- interstitial O near the interface of SiO2 on Si0.5Ge0.5(001) strained to Si, 0.1 Å into the Si0.5Ge0.5 from interface 1, bonded to 2 Si at charge 0, bonded to 2 Si at charge -2: HSE06 (remark: one site in one model; one charge is only metastable; its rebonding leaves an atom further out short of a bond; this method missed its lab check) E$_{t}$ − E$_{v}$ (0/-1), Si$_{0.5}$Ge$_{0.5}$ 3.11 eV, E$_{CBM}$(Si$_{0.5}$Ge$_{0.5}$) − ε(0/-1) -2.38 eV, ε(0/-1) − E$_{VBM}$, a-SiO$_{2}$ 7.11 eV, trap level (0/-1) below E$_{C}$ of a-SiO$_{2}$ 0.37 eV, E$_{t}$ − E$_{v}$ (0/-2), Si$_{0.5}$Ge$_{0.5}$ 1.77 eV, E$_{CBM}$(Si$_{0.5}$Ge$_{0.5}$) − ε(0/-2) -1.03 eV